Simulation summary

N(CH3)2 adsorbed on Co/Si-terminated CoSi2(110)
functional: RPBE//rev-vdW-DF2
remark: the same calculation in rev-vdW-DF2 missed its lab check
reaction energy to form it from the gases CH<sub>4</sub>, NH<sub>3</sub> and H<sub>2</sub>: 1.93 eV

Al(dmap)(CH3) adsorbed on Al-terminated Ni2Al3(10-11), dmap: 1-dimethylamino-2-propoxide
functional: RPBE//rev-vdW-DF2
remark: the same calculation in rev-vdW-DF2 missed its lab check
formation energy referenced to solid Al and gas-phase CH<sub>4</sub>, H<sub>2</sub>O, NH<sub>3</sub> and H<sub>2</sub>: 4.60 eV

C<sub>2</sub>H<sub>5</sub> on the (111) surface of rhodium precovered with 9.9 CO species per nm², 1.01 nm² of surface per periodic cell
functional: rev-vdW-DF2
remark: this method missed its lab check on clean surfaces
ΔE<sub>form</sub> (ref. CH<sub>4</sub>(g) and H<sub>2</sub>(g)): 1.52 eV
adsorption energy difference from the bare surface (positive if weaker): 0.57 eV

Ir(CH2CHCH2) adsorbed on Ir(100)
functional: optB88-vdW//rev-vdW-DF2
remark: the same calculation in rev-vdW-DF2 missed its lab check
E<sub>form</sub> (ref. Ir(s), CH<sub>4</sub>(g), H<sub>2</sub>(g)): 2.05 eV